Formula  Symmetry  Case  Method  Remark  Result
Ru(0001)-p(2×2)-O (θ = 1/4, hcp sites)  -  C atom (in C2H6N; bonded to 3 H and N; C-N 1.46 Å) of the adsorbed product of the step SiMe3(NMe2) → SiMe3* + NMe2*, coverage 0.99 per nm²  r2SCAN+rVV10  the product may have lower forms  min. C-H bond distance 1.09 angstrom; length of the longest carbon–hydrogen bond 1.13 angstrom; z coordinate relative to the highest non-hydrogen atom of the slab without adsorbate 1.3 angstrom
reaction H2* + Cl* → HCl* + H* on Ir(111)  -  -  optB88-vdW//rev-vdW-DF2  the same calculation in rev-vdW-DF2 missed its lab check; only an estimate, as no saddle converged  ΔE‡ from the separately adsorbed reactants 0.26 eV
polar orthorhombic ZrO2 (space group Pca2_1) with 6.25% of the cations replaced by Ta and 3.12% of the anions replaced by N  -  stress-free, one quasi-random Zr30Ta2O62N2 cell  GGA-PBEsol  not checked against measurements  Hill average of the bulk modulus, KH 209 GPa; modulus of rigidity (Hill average) 104 GPa
Si(110):H  -  reaction H* + H* → H2(g) (recombinative desorption) at two bonded surface atoms (Ge-H and Ge-H), 1.25 nm² cell  RPBE//r2SCAN+rVV10  not checked against measurements; other bonds change too; the surface rearranged as it relaxed  reaction energy to the separated products 1.01 eV; ΔE_rxn (adsorbed products, before desorption) 1.07 eV; energy cost of desorbing the gaseous product from the surface -0.07 eV
B3-type Zn0.67Mg0.33O:Sn with cation-site occupancies of 2.08% Sn and 2.08% compensating vacancies  -  stress-free, one quasi-random Zn30Mg16SnO48 cell  r2SCAN+rVV10  -  effective CN of Zn 4.0; average bond length of Zn 1.970 angstrom; effective CN of Mg 4.0; average bond length of Mg 1.956 angstrom; effective CN of Sn 4.0; average bond length of Sn 1.965 angstrom
copper  Fm-3m  substitutional Hf  optB86b-vdW on r2SCAN geometries  not checked against measurements  dissolution energy of Hf, referenced to bulk Hf 0.24 eV
SrHfO3 in the perovskite structure with 1 H_i and 1 Hf-site Ga per 8 f.u.  -  lowest arrangement found, stress-free, space group P1, pseudocubic axes a ≤ b ≤ c, single domain at 0 K and fixed strain  GGA-PBEsol  the same calculation in r2SCAN+rVV10 missed its lab check  avg. static dielectric constant κ 28.8; static dielectric tensor component εaa 26.8; εb(0) 27.8; static dielectric constant along c 31.7
amorphous Ga2O3  -  O atom (bonded to 3 Ga; 2.75 Å from the defect) at an O vacancy (charge 0; the missing O was bonded to 3 Ga; nearest metals Ga at 1.5 Å, Ga at 1.7 Å, Ga at 2.2 Å, Ga at 3.3 Å and Ga at 3.5 Å)  LAK on r2SCAN geometries  such values missed their lab check; a learned potential made the glass  NQCC C_Q for ¹⁷O 6.25 MHz
scandium palladium silicide Sc5Pd4Si6  Immm  r2SCAN structure, axes a < b < c  LAK + Boltzmann transport with a constant mean free path  the same calculation in r2SCAN missed its lab check; so anisotropic that a polycrystal's value can lie far from the mean  ordinary low-field Hall coefficient RH for B ∥ a at 295 K (negative for electrons) -9.22 ×10⁻¹⁰ m³/C; ordinary RH (B ∥ b, B → 0, 295 K) 5.24 ×10⁻¹⁰ m³/C; low-field ordinary Hall coefficient RH at 295 K for B ∥ c 12.1 ×10⁻¹⁰ m³/C; orientation-averaged normal Hall coefficient at 295 K (low field, negative for n-type conduction) 2.70 ×10⁻¹⁰ m³/C
regular Si-O bond near the interface of SiO2 on Si(001)  -  0.7 Å into the amorphous SiO2 from interface 1, total charge 0, reaction: among the atoms of Si-O + H2O, a step that breaks O-H and forms Si-O and O-H  r²SCAN  one path at one site in one model; a more direct path may be much lower; the reactants have a lower arrangement; not checked against measurements  activation energy of the forward reaction 1.12 eV
decomposition of chemisorbed or physisorbed CH3CH(CH3)NC(CH2)NC(CH3)CH3 to surface-bound CH3CH(CH2)NC(CH2)NC(CH3)CH3 and H on Ni/Si-terminated NiSi(111)  -  -  harmonic transition-state theory on r2SCAN+rVV10//rev-vdW-DF2  the same calculation in rev-vdW-DF2 missed its lab check on barriers; the surface itself rearranges  log10 of the reverse rate coefficient in s⁻¹ per surface site at 300 °C, for unit coverages of the reacting species -11.4
the gas-phase reaction In(vinyl)Cl2 → InCl2 + vinyl  -  -  a collision-limit estimate on PBE0-D3(BJ)  not checked against measurements  log₁₀ of the upper-bound high-pressure-limit rate coefficient in s⁻¹ at 200 °C -11.8; log₁₀ of the upper-bound high-pressure-limit rate coefficient in s⁻¹ at 300 °C -6.4; log₁₀ of the upper-bound high-pressure-limit rate coefficient in s⁻¹ at 400 °C -2.7
an isolated pair of neutral Br and La atoms  -  lowest electronic state found, relative to the separate atoms  scalar-relativistic ωB97M-V  not checked against measurements  two-body interaction energy at 0.7 Å separation 946.3 eV; two-body interaction energy at 0.8 Å separation 570.4 eV; two-body interaction energy at 0.9 Å separation 361.4 eV; two-body interaction energy at 1 Å separation 239.8 eV; two-body interaction energy at 1.1 Å separation 163.5 eV; two-body interaction energy at 1.2 Å separation 112.8 eV
third transition state in the aqueous cleavage of the Si-N bond of Si(NH2)2(OH)-NHSiH3 (a cluster model of silicon nitride) by OH⁻ with N(CH3)4⁺  -  3 further explicit waters, etchant at 1 mol/L, its parts already together, associative path; at this point: Si-N breaks  ωB97M-V/SMD//B3LYP-D4  -  Si–N(leaving group) Wiberg bond index 0.19; IAO partial charge of the central Si 1.79 e; IAO partial charge of the leaving nitrogen atom -0.99 e
gallium antimonide  -  In replacing Ga, neutral, 1e20 defects/cm³, 300 K, relaxation-time approximation  r2SCAN + T-matrix and Boltzmann transport  this method missed its lab check  phonon frequency at 50% cumulative lattice thermal conductivity 1.1 THz; phonon mean free path at 50% cumulative thermal conductivity 560 nm
non-crystalline SiO2 with 4.1 surface OH groups per square nanometer  -  reaction O-H* + HfCp(NMe2)3 → O-Hf(C5H5)(NMe2)2* + HNMe2 (HfCp(NMe2)3 = (cyclopentadienyl)tris(dimethylamido)hafnium) at a full inhibitor layer of acetic acid (bound by AcOH + OH* → C2H3O2* + H2O; 3.4 per nm²), less one molecule per cell,, 1.45 nm² cell, gas at 10 Pa  transition-state theory on r2SCAN+rVV10  not checked against measurements; from a constrained structure, not a true saddle; one patch of a glass that a learned potential made; the slab has a lower form; with estimated vibrations  log10 of net reaction events per site per second at 150 °C, disregarding competing reactions -1.9; log10 of net reaction events per site per second at 250 °C, disregarding competing reactions -2.5; log10 of net reaction events per site per second at 350 °C, disregarding competing reactions -2.9